Q: What does r2SCAN+rVV10 on rev-vdW-DF2 geometries give for an ordered monolayer of the carboxylic acid C5H10O2 (R-COOH → RCOO* + ½ H2, R = butyl) on bare Ni(111) (5.5 molecules per nm², 2 per cell) (remark: not checked against measurements; uncertain by about 0.2 μB)?
A: The change in slab spin moment due to the molecular overlayer (ferromagnetic state) is 0.0 μB per molecule.

Q: What does optB88-vdW on rev-vdW-DF2 geometries give for an ordered monolayer of the phosphonic acid C7H9O3P (R-PO(OH)2 → RPO3H* + ½ H2, R = benzyl) on bare Co(0001) (3.81 molecules per nm², 2 per cell) (remark: not checked against measurements; uncertain by about 0.2 μB)?
A: The change in slab spin moment due to the molecular overlayer (ferromagnetic state) is -0.1 μB per molecule.